Computed values

The (130) surface of MgZn4O5 in Cmc21 was studied in r²SCAN, where its surface energy σ equals 1.23 J m⁻². The (11-1) face of monoclinic Ag4HgGe2S7 in Cc was studied in r2SCAN+rVV10 (remark: may be polar), where its surface energy σ equals 0.46 J m⁻². Within r2SCAN+rVV10, the (110) face of wurtzite-stannite Cu2CdSiSe4 is found to have a surface energy σ of 0.38 J m⁻². Within r²SCAN, the (11-21) face of trigonal Lu2CoGa3 in P-3m1 (remark: perhaps lowered by a distortion) is found to have a surface energy σ of 1.46 J m⁻². The (110) face of orthorhombic AlTi2O5 in Cmcm was studied in r2SCAN+rVV10, where its surface energy σ equals 1.13 J m⁻². The (111) surface of YSn2 in Cmcm was studied in GGA-PBEsol, where its surface energy σ equals 0.98 J m⁻². The (010) face of monoclinic CuAlTeSe in Cc was studied in r²SCAN, where its surface energy σ equals 0.39 J m⁻². Within r²SCAN, the (230) face of orthorhombic Mg3CdSe4 in Pmn2_1 is found to have a surface energy σ of 0.46 J m⁻². Within r²SCAN, the (100) face of orthorhombic MgZn2O3 in Imm2 is found to have a surface energy σ of 1.28 J m⁻². The (120) face of orthorhombic perovskite LaGaO3 was studied in r2SCAN+rVV10, where its surface energy σ equals 1.57 J m⁻². The (210) face of cubic Ta3Re in Fm-3m was studied in r²SCAN, where its surface energy σ equals 3.22 J m⁻². Within r²SCAN, the (20-1) face of monoclinic RbAlTi3O8 in Cm is found to have a surface energy σ of 0.59 J m⁻². Within r²SCAN, the (301) surface of YPd2Si in Pnma is found to have a surface energy σ of 1.52 J m⁻². Within r2SCAN+rVV10, the (116) face of chalcopyrite BeSnP2 is found to have a surface energy σ of 1.22 J m⁻². Within r2SCAN+rVV10, the (101) face of orthorhombic Rb2Pt(CN)4 in Imma is found to have a surface energy σ of 0.22 J m⁻². The (310) face of monoclinic CsCu3S2 in C2/m was studied in r²SCAN, where its surface energy σ equals 0.28 J m⁻². Within r2SCAN+rVV10, the (20-1) face of monoclinic SrCaI4 in P2/m is found to have a surface energy σ of 0.19 J m⁻². The (021) face of orthorhombic La3GaSe6 in Cmc2_1 was studied in r²SCAN, where its surface energy σ equals 0.47 J m⁻². The (001) face of tetragonal CaSc2Rh4Ge3 in P-4m2 was studied in r²SCAN (remark: perhaps lowered by a distortion), where its surface energy σ equals 0.62 J m⁻². Within RPBE, the (001) face of tetragonal BiGa3Te2 in I4/mmm is found to have a surface energy σ of 0.13 J m⁻². Within r²SCAN, the (11-1) face of monoclinic Ag2CoO5 in C2/c is found to have a surface energy σ of 0.22 J m⁻². The (111) face of orthorhombic Ni9GaB8 in Cmcm (non-spin-polarized) was studied in r²SCAN, where its surface energy σ equals 2.14 J m⁻². The (110) surface of half-Heusler LiBeSb in F-43m was studied in r2SCAN+rVV10, where its surface energy σ equals 0.92 J m⁻². The (11-3) surface of Cr5(PO4)4 in P-1 was studied in r2SCAN+U+rVV10, where its surface energy σ equals 0.95 J m⁻².